r²SCAN gives Ba<sub>3</sub>Pb<sub>2</sub>O<sub>7</sub> [P4<sub>2</sub>/mnm] a theoretical density of 7.66 g/cm^3, a ΔE vs. competing phases of -2 meV/atom and an energy of cohesion of 4.73 eV per atom.